Calculations on platinum substituting for ruthenium (PtRu) (next to 4 Al and 4 Ti) in Ti3Ru4Al [No. 47] (1 in every 16 substituted) with DFT (PBEsol) yield a substitution energy of -0.9 eV.